ZrRu2Sn (Fm-3m), -0.5% biaxial strain in the (001) plane; MS-PBEl; strain energy 1.181 meV per atom; mean in-plane stress σ_∥ (positive = tensile) -2.015 GPa